Calculated properties

We ran r2SCAN meta-GGA on a nanosheet of Bi2Sb2S3Se3 (remark: doubtful) and found that its electron affinity is 4.39 eV.
When the (100) surface plane of Sr2GaNbO6 (I4/m) (11.1 Å thick) is calculated with N12, the electron affinity is 2.89 eV.
We ran r²SCAN+D3(BJ)-ATM on the (100) surface plane of Cs2VF4 (I4/mmm) (6.3 Å thick) (remark: not the ground state) and found that its electron affinity is 0.70 eV.
When the (100) surface plane of Ga2Al3P5 (C2) (8.6 Å thick) is calculated with r2SCAN meta-GGA, the electron affinity is 4.59 eV.
We ran r2SCAN meta-GGA on a neutral Sn vacancy in a sheet of SnTiO3 (supercell of 30 atoms) (remark: doubtful) and found that its electron affinity is 3.54 eV.
We ran HISS on the (001) surface plane of ScSe2 (C2/m) (5.2 Å thick) and found that its electron affinity is 3.76 eV.
When the (010) surface plane of Si (C2/m) (7.7-Å-thick slab passivated with hydrogen) is calculated with HISS, the electron affinity is 2.83 eV.
When the (010) surface plane of Pb2CdSeTe2 (Imm2) (12.4 Å thick) is calculated with HISS+SOC (remark: doubtful: this k-mesh is coarse for a metal), the electron affinity is 4.02 eV.
We ran HSE06 hybrid DFT on the (010) surface plane of CsK4H5 (C2/m) (8.1 Å thick) and found that its electron affinity is 0.71 eV.
We ran DFT (PBEsol) on the (100) surface of Sn2Ge3C (Imm2) (7.8 Å film) and found that its electron affinity is 4.24 eV.
We ran HSE06 hybrid DFT on the (100) surface of BeCu2Br4 (I-42m) (14.0 Å film) and found that its electron affinity is 3.06 eV.
We ran r²SCAN+rVV10 on the (11-20) surface of FrLuSe2 (R-3m) (10.3 Å film) and found that its electron affinity is 2.09 eV.
We ran r2SCAN meta-GGA on the (010) surface of MgCd3S3Se (Cm) (8.3 Å film) and found that its electron affinity is 3.94 eV.
We ran DFT-LDA on the (001) surface plane of GeSiO4 (P-421m) (5.6 Å thick) and found that its electron affinity is 5.36 eV.
We ran optB88-vdW on a slab cut parallel to the (11-20) plane of BaZnGe (about 9 Å thick, with strontium in place of the outermost barium) and found that its electron affinity is 3.08 eV.
We ran HISS on V substituting for Te in a sheet of Ti2TeSe6 (1 in 5) (remark: doubtful) and found that its electron affinity is 6.13 eV.
We ran WC on the (11-20) surface plane of Mg2Cd3S3Te2 (R3m) (6.4 Å thick) and found that its electron affinity is 3.47 eV.
When the (010) surface plane of LuSeO3F (P21/m) (13.8 Å thick) is calculated with HSE06 hybrid DFT (remark: doubtful: the cells may differ in a second way, such as a distortion that only some of them made, so their differences needn't come from the stated change), the electron affinity is 2.17 eV.
We ran DFT-LDA on the (001) surface of Li2O (P42/mnm) (9.2 Å film) and found that its electron affinity is 2.06 eV.
We ran HSE06 hybrid DFT on the (11-20) surface plane of CaHgI2 (R-3m) (11.0 Å thick) and found that its electron affinity is 2.12 eV.
We ran rMS-RPBEl on the (110) surface plane of MgGeN2 (I-42d) (8.3 Å thick) and found that its electron affinity is 3.06 eV.
When N substituting for O in a sheet of CdSn2O2Br2 (10% N) is calculated with HSE06 hybrid DFT, the electron affinity is 5.30 eV.
We ran r²SCAN+D4 on the (100) surface plane of Ca2B2SiO7 (P-421m) (3.5 Å thick) and found that its electron affinity is 1.37 eV.
We ran revTPSS on the (010) surface plane of Pb5S2SeTe2 (Imm2) (6.2 Å thick) and found that its electron affinity is 3.05 eV.